DFT results

crystal, space group, system, experiment, method, result
zinc-blende ZnSe, F-43m, started as R3m, "band gap 2.82 eV (zincblende, direct)", r2SCAN-L, calculated minimum direct band gap 1.602 eV
C8H9N3O2S2, "P-1, #2", -, -, DD-RSH-CAM, calculated minimum direct band gap 5.105 eV
ordered Cs0.5K0.5PbAs, "P3m1, #156", -, -, HSEsol, calculated minimum direct band gap 0.861 eV; hole conductivity effective mass (directional harmonic mean) 0.373 m0
4H-ZnS, P63mc, -, band gap 3.85 eV (4H), evGW@r2SCAN, calculated minimum direct band gap 4.031 eV; median photon energy hν for optical transitions 8.210 eV